{"compound": "Pd3BeH", "space_group": "P4/mmm", "method": "r²SCAN", "enthalpy of formation [eV per atom]": -0.34}
{"compound": "ScZnAl₂", "space_group": "P4/mmm", "method": "GGA-PBEsol", "crystal density [g/cm^3]": 4.13, "DOS(EF) [per eV per atom]": 0.31}
{"compound": "Na₃BN₂", "space_group": "I4/mmm", "method": "HSE", "enthalpy of formation [eV per atom]": -0.44}
{"compound": "alpha-BiB₃O₆", "method": "HSE", "total (electronic + ionic) dielectric constant": 7.9, "observed": "static permittivity = 12 (α, single crystal, 298 K, component eps11, constant stress)"}
{"compound": "Ca₂Co₂AlC", "space_group": "Immm", "method": "GGA-PBEsol", "intrinsic coherence length ξ0 [nm]": 34, "electron–phonon coupling constant times mean square phonon energy [meV²]": 721, "superconducting gap anisotropy on the Fermi surface [%]": 73, "defect-free London length λL [nm]": 65, "logarithmic average phonon frequency ω_log [meV]": 23.3, "depairing critical current density in the clean limit [MA/cm²]": 71}
{"compound": "BaNb₆O₁₆", "space_group": "Amm2", "method": "r²SCAN", "calculated direct gap Eg^dir [eV]": 2.87}
{"compound": "La₃TlO", "space_group": "Pm-3m", "method": "GGA-PBEsol", "electron–phonon coupling constant times mean square phonon energy [meV²]": 103, "logarithmic average phonon frequency ω_log [meV]": 12.2}
{"compound": "marcasite NaO₂", "method": "r2SCAN+rVV10", "enthalpy of formation [eV per atom]": -0.90, "observed": "NaO2 (Fm-3m): formation enthalpy = -61.9 kcal/mol, or -0.895 eV/atom (single crystal, 298 K)"}
{"compound": "RbTaO₂(OH)₂", "space_group": "P31m", "method": "r²SCAN", "enthalpy of formation [eV per atom]": -2.17}
{"compound": "Li₃BN₂", "space_group": "C2/m", "method": "r2SCAN+rVV10", "magnetic moment [μ_B/atom]": 0.00}
{"compound": "KIO₃", "space_group": "Cm", "method": "HSE", "calculated Eg [eV]": 3.95, "observed": "KIO3 (P1): optical gap = 4.02 eV (single crystal, 298 K, optical absorption edge)"}
{"compound": "LiNH₂", "space_group": "I-4", "method": "HSE", "calculated direct gap Eg^dir [eV]": 5.25}
{"compound": "MgRh₆BeP₃", "space_group": "P-6m2", "method": "isotropic Eliashberg theory in PBEsol", "isotropic Migdal–Eliashberg critical temperature [K]": 0.0}
{"compound": "CsKTlAsS₃", "space_group": "P1", "method": "HSE", "calculated direct gap Eg^dir [eV]": 3.08}
{"compound": "Ba₃CuZnSb₃", "space_group": "R3", "method": "r²SCAN", "magnetic moment [μ_B/atom]": 0.00}
{"compound": "LiCuSb", "space_group": "P4/nmm", "method": "r2SCAN, from the optical spectrum", "ωp,intra [eV]": 5.44}
{"compound": "Li₂CdSe₂", "space_group": "P-4m2", "method": "r2SCAN+rVV10", "magnetic moment [μ_B/atom]": 0.00}
{"compound": "reedmergnerite (NaSi₃BO₈)", "method": "HSE", "calculated direct gap Eg^dir [eV]": 7.28}
{"compound": "LaAgSiS4", "space_group": "Ama2", "method": "r2SCAN+rVV10", "crystal density [g/cm^3]": 4.30, "cohesive energy of the solid [eV per atom]": 4.82}
{"compound": "SrCd2In", "space_group": "P4/mmm", "method": "GGA-PBEsol", "magnetic moment [μ_B/atom]": 0.00}
{"compound": "LiCdO", "space_group": "P-3m1", "method": "HSE", "calculated Eg [eV]": 0.00}
{"compound": "PbNb₂S₄", "space_group": "R-3m", "method": "r²SCAN", "crystal density [g/cm^3]": 5.82, "cohesive energy of the solid [eV per atom]": 5.04, "DOS(EF) [per eV per atom]": 0.587}
{"compound": "Rb₆Cd₈O₁₁", "space_group": "P2₁/c", "method": "HSE", "calculated Eg [eV]": 2.03}
{"compound": "Li2Zr5S8", "space_group": "C2/m", "method": "r²SCAN", "smallest principal plasma frequency ħω_p [eV]": 3.02, "planar-surface αs [%]": 49, "plasmonic quality factor −ε1/ε2 at 633 nm": 0.84, "R(633 nm) [%]": 53, "T_vis (daylight, 10 nm thick film) [%]": 76, "reflectance contrast between polarisations at 633 nm [points]": 21}